First-principles data

1. Sn₄S₂SeTe (Pm, No. 6), (100) in-plane biaxial strain of -1%: rev-vdW-DF2 electron effective mass 0.25 m_e
2. YGeSbTe₄ (I4̄m2, No. 119): SevenNet-0 (machine-learned potential) volume 33 Å³/atom